Simulation summary

Substitutional Ge on the Al site adjacent to substitutional C on the N site in AlN (charge +1, spin 1/2, about Cs symmetry, nucleus: Al with 3 N at 1.87 to 1.91 Å and 1 C at 1.97 Å, 1.97 Å from the atom with the most spin, mean of 2 alike) was studied in DD-PBE0 on HSE06 geometries, where its quadrupole coupling eQVzz/h of ²⁷Al equals 3.79 MHz and its net spin on the atom (in its Voronoi cell) equals 0.013 electrons.